DFT results

KAg2VO4 (I-42m) by HSE06 → calculated direct band gap 3.105 eV
Na3Ba3AsSb2 (P-62m), (10-10) surface, 21.6 Å film by PBEsol → calculated direct band gap 0.503 eV
Ag1 As1 In2 Se2 (I-4m2), (1 0 0)-oriented surface, slab thickness = 4.3 Å by HISS+SOC → calculated direct band gap 1.401 eV
gamma-PdCl2 (P21/c), two-dimensional structure, 2-layer by rVV10 → calculated direct band gap 0.925 eV
Ca1 Si1 Sr1 (F-43m), (1 1 0)-oriented surface, slab thickness = 12.9 Å by HSE12s → calculated direct band gap 0.732 eV
ordered Ba0.5Ca1.5Ge (Pmc21), (0 1 0)-oriented surface, slab thickness = 9.0 Å by HISS+SOC → calculated direct band gap 0.606 eV
ordered Cs0.5Rb0.5PbBi (Imm2), (0 1 0)-oriented surface, slab thickness = 7.0 Å by HSE06 → calculated direct band gap 1.248 eV
ordered In0.2Al0.8P0.2Sb0.8 (I-4) by HSEsol → calculated direct band gap 1.946 eV